First-principles data

Within r²SCAN+rVV10, HgZnTe2 in Pna2_1 is found to have a first moment of the normalized mercury partial phonon density of states of 60 cm⁻¹, a first moment of the normalized zinc partial phonon density of states of 137 cm⁻¹ and a first moment of the normalized tellurium partial phonon density of states of 113 cm⁻¹.
AgVOF4 in P2_1/c was studied in r2SCAN, where its first moment of the normalized silver partial phonon density of states equals 76 cm⁻¹, its first moment of the normalized vanadium partial phonon density of states equals 390 cm⁻¹, its first moment of the normalized oxygen partial phonon density of states equals 425 cm⁻¹ and its first moment of the normalized fluorine partial phonon density of states equals 304 cm⁻¹.
Within r2SCAN, InAl2F9 in P321 is found to have a first moment of the normalized indium partial phonon density of states of 191 cm⁻¹, a first moment of the normalized aluminum partial phonon density of states of 458 cm⁻¹ and a first moment of the normalized fluorine partial phonon density of states of 336 cm⁻¹.
SrRuOsO6 in P312 was studied in r2SCAN, where its first moment of the normalized strontium partial phonon density of states equals 121 cm⁻¹, its first moment of the normalized ruthenium partial phonon density of states equals 256 cm⁻¹, its first moment of the normalized osmium partial phonon density of states equals 182 cm⁻¹ and its first moment of the normalized oxygen partial phonon density of states equals 440 cm⁻¹.